Simulation summary

Crystal	Space group	Method	Result
Ra2BiPaO6	I4/m, no. 87	r2SCAN	ρ 9.10 g cm⁻³; cohesive energy 5.78 eV atom⁻¹
Cs2NaAuF6	P4/mmm, no. 123	r²SCAN+rVV10	ρ 5.60 g cm⁻³; cohesive energy 3.53 eV atom⁻¹
LaZn4	Cmcm, no. 63	PBE	ρ 6.69 g cm⁻³; ΔE vs. competing phases -9 meV per atom; cohesive energy 2.07 eV atom⁻¹; density of states at the Fermi level 0.63 per eV per atom
SrCr4O6	P21/m, no. 11	r²SCAN+U	ρ 4.86 g cm⁻³; ΔE vs. competing phases 48 meV per atom; density of states at the Fermi level 0.03 per eV per atom
Mn2BeB2	I41/amd, no. 141	r2SCAN	ρ 5.60 g cm⁻³; ΔE vs. competing phases 67 meV per atom; cohesive energy 4.86 eV atom⁻¹; density of states at the Fermi level 0.28 per eV per atom
MnI2·2H2O	Cm	r²SCAN+rVV10	ρ 3.53 g cm⁻³; ΔE vs. competing phases 40 meV per atom; cohesive energy 3.33 eV atom⁻¹
Sr2InF7	Aem2, no. 39	r2SCAN	ρ 5.14 g cm⁻³; ΔE vs. competing phases 32 meV per atom; cohesive energy 4.89 eV atom⁻¹
GdBi2O4F	R-3m, no. 166	r2SCAN	ρ 8.95 g cm⁻³; ΔE vs. competing phases 9 meV per atom; cohesive energy 4.94 eV atom⁻¹
Ba2UVO6	Fm-3m, no. 225	r²SCAN+U	ρ 7.47 g cm⁻³; ΔE vs. competing phases -38 meV per atom
Hg3Au2S4	Ccce, no. 68	r²SCAN+rVV10	ρ 8.27 g cm⁻³; cohesive energy 2.60 eV atom⁻¹
NaCoF3	P21/m, no. 11	r²SCAN+U	ρ 4.06 g cm⁻³
Ca4Mn3O7	R-3m, no. 166	r²SCAN+U	ρ 4.15 g cm⁻³; ΔE vs. competing phases 23 meV per atom